{"compound": "La2BrCl5", "space_group": "Pm", "method": "PBEsol", "polycrystalline transverse sound velocity [km s⁻¹]": 2.089, "Debye temperature from elastic constants [K]": 232.3}
{"compound": "Cd2Zn2SnGeO8", "space_group": "Pmm2", "method": "PBEsol", "polycrystalline transverse sound velocity [km s⁻¹]": 2.529, "Debye temperature from elastic constants [K]": 366.7}
{"compound": "Ge3C", "space_group": "P-4m2", "method": "PBEsol", "polycrystalline transverse sound velocity [km s⁻¹]": 3.362, "Debye temperature from elastic constants [K]": 432.5}
{"compound": "titanium vanadium tungsten nitride (TiV2W3N6)", "space_group": "Imm2", "method": "MACE-MPA-0 (machine-learned potential)", "polycrystalline transverse sound velocity [km s⁻¹]": 3.708, "Debye temperature from elastic constants [K]": 583.2}
{"compound": "In2AlGaS6", "space_group": "R3", "method": "PET-OMAD-S (machine-learned potential)", "polycrystalline transverse sound velocity [km s⁻¹]": 2.662, "Debye temperature from elastic constants [K]": 329.5}
{"compound": "L12 Co3Pd", "method": "MEAM (force field)", "polycrystalline transverse sound velocity [km s⁻¹]": 4.134, "Debye temperature from elastic constants [K]": 592.3}
{"compound": "bismuth zinc cadmium sulfide (Bi4ZnCdS8)", "space_group": "I-4", "method": "PET-OMAD-S (machine-learned potential)", "polycrystalline transverse sound velocity [km s⁻¹]": 1.824, "Debye temperature from elastic constants [K]": 206.6}
{"compound": "Sc2AlGaO6", "space_group": "R3", "method": "MACE-MPA-0 (machine-learned potential)", "polycrystalline transverse sound velocity [km s⁻¹]": 4.423, "Debye temperature from elastic constants [K]": 670.4}
{"compound": "cadmium aluminum chromium sulfide (CdAlCrS4)", "space_group": "Imma", "method": "PET-OMat-S (machine-learned potential)", "polycrystalline transverse sound velocity [km s⁻¹]": 2.845, "Debye temperature from elastic constants [K]": 351.4}
{"compound": "YSc3Cu4 intermetallic", "space_group": "Im-3m", "method": "PET-OMAD-S (machine-learned potential)", "polycrystalline transverse sound velocity [km s⁻¹]": 2.592, "Debye temperature from elastic constants [K]": 332.7}
{"compound": "Sn2SiGeO8", "space_group": "Immm", "method": "rigid-ion Morse (force field)", "polycrystalline transverse sound velocity [km s⁻¹]": 4.560, "Debye temperature from elastic constants [K]": 694.0}
{"compound": "AlGaAsSb", "space_group": "Pm", "method": "PBE", "polycrystalline transverse sound velocity [km s⁻¹]": 2.648, "Debye temperature from elastic constants [K]": 292.2}
{"compound": "CsRbSnCl6", "space_group": "F-43m", "method": "PBEsol", "polycrystalline transverse sound velocity [km s⁻¹]": 1.370, "Debye temperature from elastic constants [K]": 146.4}
{"compound": "scandium indium gallium oxide (Sc2InGaO6)", "space_group": "R3", "method": "PBEsol", "polycrystalline transverse sound velocity [km s⁻¹]": 3.774, "Debye temperature from elastic constants [K]": 560.4}
{"compound": "Ti4PdPt3SnSi3", "space_group": "R3m", "method": "PET-OMAD-S (machine-learned potential)", "polycrystalline transverse sound velocity [km s⁻¹]": 2.715, "Debye temperature from elastic constants [K]": 350.4}
{"compound": "barium strontium zirconium oxide (Ba3SrZr2O8)", "space_group": "Amm2", "method": "rigid-ion Morse (force field)", "polycrystalline transverse sound velocity [km s⁻¹]": 3.103, "Debye temperature from elastic constants [K]": 402.6}
{"compound": "SnCSi4", "space_group": "P1", "method": "PBEsol", "polycrystalline transverse sound velocity [km s⁻¹]": 4.123, "Debye temperature from elastic constants [K]": 519.1}
{"compound": "gallium scandium aluminum phosphide (Ga4ScAl3P8)", "space_group": "Fmm2", "method": "PET-MAD-S 1.6 (machine-learned potential)", "polycrystalline transverse sound velocity [km s⁻¹]": 3.314, "Debye temperature from elastic constants [K]": 398.9}
{"compound": "gallium aluminum indium oxide (Ga2AlInO6)", "space_group": "Cm", "method": "MACE-MPA-0 (machine-learned potential)", "polycrystalline transverse sound velocity [km s⁻¹]": 3.447, "Debye temperature from elastic constants [K]": 506.7}
{"compound": "Pt5Au3 intermetallic", "space_group": "I4/mmm", "method": "PET-OMAD-S (machine-learned potential)", "polycrystalline transverse sound velocity [km s⁻¹]": 1.375, "Debye temperature from elastic constants [K]": 185.6}
{"compound": "In4As3P", "space_group": "P-43m", "method": "GFN1-xTB (tight binding)", "polycrystalline transverse sound velocity [km s⁻¹]": 1.672, "Debye temperature from elastic constants [K]": 185.7}
{"compound": "Mg3Zn3GaAl3O12", "space_group": "Cm", "method": "MACE-MPA-0 (machine-learned potential)", "polycrystalline transverse sound velocity [km s⁻¹]": 3.477, "Debye temperature from elastic constants [K]": 523.1}
{"compound": "HfSnSi2O8", "space_group": "P1", "method": "MACE-MPA-0 (machine-learned potential)", "polycrystalline transverse sound velocity [km s⁻¹]": 2.464, "Debye temperature from elastic constants [K]": 303.1}
{"compound": "cerium zirconium oxide (CeZr3O8)", "space_group": "Pm-3m", "method": "r2SCAN", "polycrystalline transverse sound velocity [km s⁻¹]": 3.978, "Debye temperature from elastic constants [K]": 585.8}